DFT results

We ran r2SCAN on a Sn substitutional on Hf in monoclinic HfO2 (P21/c, #14) (overall spin moment 1 μB when the defect charge is -1, 0 μB when it is -2) (remark: one charge is never the lowest (negative U); such energies were too low in their lab check) and found that its vertical photoionization energy (electron release from charge -2) is 2.06 eV.